{"compound": "tetragonal (P42/nmc) HfO2:Ba with Ba at a cation-site fraction of 3.12% and compensating V_O at an O-site fraction of 1.56%", "system": "clamped to the polar phase's (111) plane at -2% biaxial strain, in its own lowest orientation, one quasi-random Hf31BaO63 cell", "method": "r²SCAN+rVV10", "remark": "the tetragonal cell is distorted, and is tetragonal only on average", "mean Born charge of barium [e]": 2.83, "mean Born charge of hafnium [e]": 5.21, "mean Born charge of oxygen [e]": -2.61}
{"compound": "polar o-Hf0.5Zr0.5O2 with 3.12% of the cations replaced by Ba and 1.56% of the O sites left vacant as compensation", "system": "(001) film at -1% biaxial strain, one quasi-random Zr16Hf15BaO63 cell", "method": "r²SCAN+rVV10", "mean Born charge of barium [e]": 2.87, "mean Born charge of hafnium [e]": 5.24, "mean Born charge of zirconium [e]": 5.31, "mean Born charge of oxygen [e]": -2.64}
{"compound": "tetragonal (P42/nmc) ZrO2:Ba with Ba at a cation-site fraction of 3.12% and compensating V_O at an O-site fraction of 1.56%", "system": "clamped to the polar phase's (111) plane at 0% biaxial strain, in its own lowest orientation, one quasi-random Zr31BaO63 cell", "method": "r²SCAN+rVV10", "mean Born charge of barium [e]": 2.83, "mean Born charge of zirconium [e]": 5.42, "mean Born charge of oxygen [e]": -2.71}